Computed values

[HSE06] zinc-blende InP, Au interstitial (Au(i)), charge state +1 (remark: rough, as an atom is too loosely held to be harmonic): spring constant along the Au–P axis for each of the 3 nearest P atoms = 3.4 eV/Å², spring constant along the Au–In axis for each of the 3 nearest In atoms = 3.8 eV/Å²